First-principles data

r2SCAN gives Nb2CuAl3 intermetallic in R-3m a mean atomic volume of 15.1 A^3/atom.